First-principles data

[HSE06 hybrid DFT] Ca3Sn in P63/mmc, (10-10) surface, 12.3 Å film (remark: doubtful: it includes the strain energy of another functional's geometry): surface energy = 0.7 J m⁻²
[BEEF-vdW] MgCrPd6 in Pmmm, Cu substituting for Cr, 1 in 4: average DOS within approximately ±0.4 eV of the Fermi level = 1.092 states/eV per atom, spin polarisation of the electronic states near the Fermi level = 12.21 %, net spin magnetisation per cell = 2.455 μB, largest single-site spin moment (m_max) = 2.980 μB
[WC] SnNi2Se3 in P-3m1, (0001) surface, 5.1 Å film: average DOS within approximately ±0.2 eV of the Fermi level = 0.647 states/eV per atom
[PET-OMAD-S (machine-learned potential)] La₃TiPd₁₂ in No. 123, V_{Pd}[0] (site 5 of 5), 32-atom cell, from the pure elements: formation enthalpy = 1.5 eV
[HSE06 hybrid DFT] Zr₃Sn in No. 221: theoretical E_gap = 0.0 eV [expt.: Zr3Sn (A15, Pm-3n): band gap 0 eV (a metal, no gap)]
[r2SCAN+rVV10] RbSnBi in No. 186, Al_{Sn}, 1 in 8 (remark: doubtful: the moment doesn't fit the electron count, so bands are partly filled on this k-mesh): net spin magnetisation per cell = 0.778 μB, largest single-site spin moment (m_max) = 0.185 μB
[HSE06 hybrid DFT] KMnF₃(001) surface in No. 11, 8.8 Å film (remark: not the ground state): net magnetization = 1.0 Bohr magnetons per atom
[PET-OMAD-S (machine-learned potential)] Nb₁₃Rh₃ in No. 38, Pt_{Rh} (next to 11 Nb and 3 Rh), 1 in 6: energy of substitution = -0.4 eV
[DFT (PBEsol)] MgRuCoSi in F-43m: volume = 12 A^3/atom
[HSEsol] NiCu₅In₂ in No. 123, Oᵢ[0], 32-atom cell: average DOS within approximately ±0.4 eV of the Fermi level = 0.260 states/eV per atom
[DFT (PBEsol)] La2NiTiO6 in R-3, neutral Li interstitial, 30-atom cell (remark: not the ground state): net spin magnetisation per cell = 5 μB, largest single-site spin moment (m_max) = 1.443 μB
[DFT (PBEsol)] TaWNb₂Co₆Al₆ in No. 107: average DOS within approximately ±0.4 eV of the Fermi level = 0.875 states/eV per atom, spin polarisation of the electronic states near the Fermi level = 0.14 %, largest single-site spin moment (m_max) = 0.393 μB, excess enthalpy over a mechanical mixture of P4mm TaNbCo₃Al₃ and P4mm WNbCo₃Al₃ = 0.013 meV/atom